Ag₂BaSiSe₂Te₂ [C2] by DFT-LDA -> formation energy -0.61 eV atom⁻¹
Ag₄Pt₅ [I4/mmm] by GGA-PBEsol -> formation energy 0.03 eV atom⁻¹
SrP₄ [P2₁/c] by r²SCAN -> formation energy -0.58 eV atom⁻¹
RbK₃Ge₂As₄ [Cm] by DFT-LDA (remark: doubtful: it includes the strain energy of another functional's geometry) -> formation energy -0.39 eV atom⁻¹